Computed values

Q: What does scalar-relativistic r2SCAN give for a pair of neutral K and Cu atoms in vacuum (lowest electronic state found, unrestricted calculation)?
A: The expectation value of the S² operator with the atoms 1.1 Å apart is 0.00, the expectation value of the S² operator with the atoms 1.2 Å apart is 0.00, the expectation value of the S² operator with the atoms 1.3 Å apart is 0.00, the expectation value of the S² operator with the atoms 1.4 Å apart is 0.00, the expectation value of the S² operator with the atoms 1.5 Å apart is 0.00 and the expectation value of the S² operator with the atoms 1.6 Å apart is 0.00.

Q: What does scalar-relativistic r2SCAN give for an isolated pair of neutral Pd and Os atoms (lowest electronic state found, spin-unrestricted)?
A: The expectation value of the S² operator with the atoms 0.9 Å apart is 2.02, the expectation value of the S² operator with the atoms 1 Å apart is 2.06, the expectation value of the S² operator with the atoms 1.1 Å apart is 2.01, the expectation value of the S² operator with the atoms 1.2 Å apart is 2.01, the expectation value of the S² operator with the atoms 1.3 Å apart is 0.00 and the expectation value of the S² operator with the atoms 1.4 Å apart is 2.01.

Q: What does scalar-relativistic r2SCAN give for a pair of neutral S and Ar atoms in vacuum (lowest electronic state found, unrestricted calculation)?
A: The expectation value of the S² operator with the atoms 1.6 Å apart is 0.00, the expectation value of the S² operator with the atoms 1.8 Å apart is 0.00, the expectation value of the S² operator with the atoms 2 Å apart is 0.00, the expectation value of the S² operator with the atoms 2.2 Å apart is 0.00, the expectation value of the S² operator with the atoms 2.4 Å apart is 2.01 and the expectation value of the S² operator with the atoms 2.6 Å apart is 2.01.

Q: What does scalar-relativistic r2SCAN give for a pair of neutral Hf and Ta atoms in vacuum (lowest electronic state found, unrestricted calculation)?
A: The expectation value of the S² operator with the atoms 1.5 Å apart is 0.76, the expectation value of the S² operator with the atoms 1.6 Å apart is 0.76, the expectation value of the S² operator with the atoms 1.8 Å apart is 1.76, the expectation value of the S² operator with the atoms 2 Å apart is 3.82 and the expectation value of the S² operator with the atoms 2.2 Å apart is 3.79.

Q: What does scalar-relativistic r2SCAN give for a pair of neutral P and Re atoms in vacuum (lowest electronic state found, unrestricted calculation)?
A: The expectation value of the S² operator with the atoms 0.25 Å apart is 0.00, the expectation value of the S² operator with the atoms 0.3 Å apart is 2.01, the expectation value of the S² operator with the atoms 0.35 Å apart is 2.01, the expectation value of the S² operator with the atoms 0.4 Å apart is 0.00, the expectation value of the S² operator with the atoms 0.45 Å apart is 0.00 and the expectation value of the S² operator with the atoms 0.5 Å apart is 0.00.

Q: What does scalar-relativistic r2SCAN give for a pair of neutral Cl and Pd atoms in vacuum (lowest electronic state found, unrestricted calculation)?
A: The expectation value of the S² operator with the atoms 2 Å apart is 0.75.

Q: What does scalar-relativistic r2SCAN give for an isolated pair of neutral H and Ne atoms (lowest electronic state found, spin-unrestricted)?
A: The expectation value of the S² operator with the atoms 0.25 Å apart is 0.75, the expectation value of the S² operator with the atoms 0.3 Å apart is 0.75, the expectation value of the S² operator with the atoms 0.35 Å apart is 0.75, the expectation value of the S² operator with the atoms 0.4 Å apart is 0.75, the expectation value of the S² operator with the atoms 0.45 Å apart is 0.75 and the expectation value of the S² operator with the atoms 0.5 Å apart is 0.75.

Task: estimate the scalar-relativistic r2SCAN result for a pair of neutral Br and Tl atoms in vacuum (lowest electronic state found, unrestricted calculation).
Answer: expectation value of the S² operator with the atoms 0.35 Å apart 0.00, expectation value of the S² operator with the atoms 0.4 Å apart 6.01, expectation value of the S² operator with the atoms 0.45 Å apart 1.02, expectation value of the S² operator with the atoms 0.5 Å apart 1.01, expectation value of the S² operator with the atoms 0.6 Å apart 2.05 and expectation value of the S² operator with the atoms 0.7 Å apart 2.01

Q: What does scalar-relativistic r2SCAN give for an isolated pair of neutral Al and Ag atoms (lowest electronic state found, spin-unrestricted)?
A: The expectation value of the S² operator with the atoms 1.1 Å apart is 2.01, the expectation value of the S² operator with the atoms 1.2 Å apart is 2.01, the expectation value of the S² operator with the atoms 1.3 Å apart is 2.02, the expectation value of the S² operator with the atoms 1.4 Å apart is 2.02, the expectation value of the S² operator with the atoms 1.5 Å apart is 0.00 and the expectation value of the S² operator with the atoms 1.6 Å apart is 0.00.

Task: estimate the scalar-relativistic r2SCAN result for a pair of neutral Sc and Xe atoms in vacuum (lowest electronic state found, unrestricted calculation).
Answer: expectation value of the S² operator with the atoms 0.6 Å apart 0.76, expectation value of the S² operator with the atoms 0.7 Å apart 0.75, expectation value of the S² operator with the atoms 0.8 Å apart 0.75, expectation value of the S² operator with the atoms 0.9 Å apart 0.76, expectation value of the S² operator with the atoms 1 Å apart 3.76 and expectation value of the S² operator with the atoms 1.1 Å apart 8.76

Q: What does scalar-relativistic r2SCAN give for a pair of neutral C and Ru atoms in vacuum (lowest electronic state found, unrestricted calculation)?
A: The expectation value of the S² operator with the atoms 1 Å apart is 0.00, the expectation value of the S² operator with the atoms 1.1 Å apart is 0.00, the expectation value of the S² operator with the atoms 1.2 Å apart is 0.00, the expectation value of the S² operator with the atoms 1.3 Å apart is 0.00 and the expectation value of the S² operator with the atoms 1.4 Å apart is 0.00.

Task: estimate the scalar-relativistic r2SCAN result for a pair of neutral As and Hf atoms in vacuum (lowest electronic state found, unrestricted calculation).
Answer: expectation value of the S² operator with the atoms 0.8 Å apart 0.75, expectation value of the S² operator with the atoms 0.9 Å apart 3.76, expectation value of the S² operator with the atoms 1 Å apart 3.76, expectation value of the S² operator with the atoms 1.1 Å apart 3.76, expectation value of the S² operator with the atoms 1.2 Å apart 3.76 and expectation value of the S² operator with the atoms 1.3 Å apart 1.07